Crystal & Method & Remark & Result \\
\hline
melt-quenched amorphous hafnium silicon scandium oxide (Si/(Hf+Si+Sc) = 0.29, Sc/(Hf+Si+Sc) = 0.15) & r2SCAN+rVV10 & a learned potential made the glass & harmonic specific heat at 100 K 0.142 kJ/(kg K); harmonic specific heat at 150 K 0.215 kJ/(kg K); harmonic specific heat at 200 K 0.273 kJ/(kg K); harmonic specific heat at 250 K 0.319 kJ/(kg K); harmonic specific heat at 300 K 0.354 kJ/(kg K); harmonic specific heat at 400 K 0.401 kJ/(kg K) \\
a-Co-B (24 at.% B, balance Co) & r2SCAN meta-GGA & a learned potential made the glass & harmonic specific heat at 500 K 0.494 kJ/(kg K); harmonic specific heat at 600 K 0.503 kJ/(kg K) \\
melt-quenched amorphous tantalum magnesium hafnium oxide (Mg/(Ta+Mg+Hf) = 0.37, Hf/(Ta+Mg+Hf) = 0.09) & r2SCAN+rVV10 & a learned potential made the glass & harmonic specific heat at 500 K 0.416 kJ/(kg K); harmonic specific heat at 600 K 0.432 kJ/(kg K) \\
a-Cu-Si (34 at.% Si, balance Cu) & r2SCAN meta-GGA & a learned potential made the glass; some cells are partly ordered & harmonic specific heat at 100 K 0.279 kJ/(kg K); harmonic specific heat at 150 K 0.361 kJ/(kg K); harmonic specific heat at 200 K 0.405 kJ/(kg K); harmonic specific heat at 250 K 0.430 kJ/(kg K); harmonic specific heat at 300 K 0.445 kJ/(kg K); harmonic specific heat at 400 K 0.461 kJ/(kg K) \\
amorphous La27Te73 oxide & r2SCAN+rVV10 & a learned potential made the glass & harmonic specific heat at 100 K 0.185 kJ/(kg K); harmonic specific heat at 150 K 0.250 kJ/(kg K); harmonic specific heat at 200 K 0.296 kJ/(kg K); harmonic specific heat at 250 K 0.330 kJ/(kg K); harmonic specific heat at 300 K 0.355 kJ/(kg K); harmonic specific heat at 400 K 0.387 kJ/(kg K) \\
melt-quenched amorphous silicon aluminum zirconium oxide (Al/(Si+Al+Zr) = 0.25, Zr/(Si+Al+Zr) = 0.23) & r2SCAN+rVV10 & a learned potential made the glass & harmonic specific heat at 100 K 0.233 kJ/(kg K); harmonic specific heat at 150 K 0.365 kJ/(kg K); harmonic specific heat at 200 K 0.474 kJ/(kg K); harmonic specific heat at 250 K 0.563 kJ/(kg K); harmonic specific heat at 300 K 0.635 kJ/(kg K); harmonic specific heat at 400 K 0.741 kJ/(kg K) \\
melt-quenched amorphous SiZrON (30.6 at.% Si, 5.8 at.% Zr, 45.2 at.% O and 18.4 at.% N) & r2SCAN+rVV10 & a learned potential made the glass & harmonic specific heat at 100 K 0.211 kJ/(kg K); harmonic specific heat at 150 K 0.343 kJ/(kg K); harmonic specific heat at 200 K 0.457 kJ/(kg K); harmonic specific heat at 250 K 0.554 kJ/(kg K); harmonic specific heat at 300 K 0.635 kJ/(kg K); harmonic specific heat at 400 K 0.756 kJ/(kg K) \\
a-Zr-Co-Fe (16.6 at.% Co and 16.6 at.% Fe, balance Zr) & r2SCAN meta-GGA & a learned potential made the glass & harmonic specific heat at 100 K 0.221 kJ/(kg K); harmonic specific heat at 150 K 0.265 kJ/(kg K); harmonic specific heat at 200 K 0.283 kJ/(kg K); harmonic specific heat at 250 K 0.293 kJ/(kg K); harmonic specific heat at 300 K 0.298 kJ/(kg K); harmonic specific heat at 400 K 0.304 kJ/(kg K) \\